Calculated properties

A Si atom (bonded to 4 O at 1.58 to 1.75 Å; 2.3 Å from the defect's centre; 2.5 Å into the amorphous SiO2 from the interface) at interstitial H (charge +1; 1.2 Å into the amorphous SiO2 from the interface) in a stack of SiO₂ film on the Si(111) substrate was studied in HSE06 ΔSCF (remark: atoms' shifts narrowly missed their lab check; one small model of the interface; a lower structure may be missing; the frozen core made Si's shifts 12% too large in test molecules; includes this model's interface dipole), where its silicon 2p core-electron binding energy relative to its average inside the Si with the defect absent equals 4.91 eV.